Simulation summary

Cr₄CoRh (F-43m) | MS-B86bl | E_f 0.21 eV/atom
MgInAsSe (R3m) | LAK (remark: doubtful: it includes the strain energy of another functional's geometry) | E_f -0.87 eV/atom
Ca₂V₂S₃O₃ (Fmm2) | GAM (remark: not the ground state; doubtful: it includes the strain energy of another functional's geometry) | E_f -1.49 eV/atom
Ti₃S₂SeTe₃ (R3) | DFT-LDA (remark: doubtful: it includes the strain energy of another functional's geometry) | E_f -1.05 eV/atom
AgSnBi (Cm) | OFR2 (remark: doubtful: it includes the strain energy of another functional's geometry) | E_f 0.09 eV/atom
Pd₂AlPb (P2₁/c) | vdW-DF3-opt1 (remark: doubtful: it includes the strain energy of another functional's geometry) | E_f -0.51 eV/atom
Sc6Ru3Pd2 (Immm) | HSE | E_f -0.78 eV/atom
TiW₄Si₃C₈ (P3m1) | MS-B86bl | E_f 0.35 eV/atom
Tl₆WO₁₂ (R-3) | GGA-PBEsol | E_f -1.07 eV/atom
Sc₇Ni₂Te₂ (Imm2) | r²SCAN | E_f -0.72 eV/atom
Bi₆O₈S (R-3) | SevenNet-l3i5 (machine-learned potential) | E_f -1.11 eV/atom
ZrS₂O₈ (C2/m) | r2SCAN+rVV10 | E_f -2.01 eV/atom; vs observed: ZrS2O8 (Pnma): formation enthalpy = -2217.1 kJ/mol (298 K)
Hg2Cu2S3Te (Cm) | SCAN (remark: doubtful: it includes the strain energy of another functional's geometry) | E_f -0.19 eV/atom
SnGe2SSe5 (Cm) | rev-vdW-DF2 | E_f -0.21 eV/atom
AuAgF5 (P-1) | GGA-PBEsol | E_f -1.09 eV/atom
CdIn2GeP4 (I-42m) | TM (remark: doubtful: it includes the strain energy of another functional's geometry) | E_f -0.10 eV/atom